DFT results

formula; symmetry; system; method; anisotropic Migdal–Eliashberg critical temperature T_c (r²SCAN, SOC-corrected where applicable) [K]
Sc7O8; Fm-3m; spin-orbit: if heavy; anisotropic Eliashberg theory in r²SCAN; 4.4